We ran r²SCAN on Li2CdSiO4 (I-42m) and found that its density ρ is 4.23 g/cm^3, its energy relative to the most stable decomposition products is 13 meV atom⁻¹ and its atomisation energy per atom is 4.91 eV per atom.